First-principles data

We ran DFT-HSE06 on Ba5Sb3P (space group Cmc21) and found that its computed bandgap energy is 0.94 eV.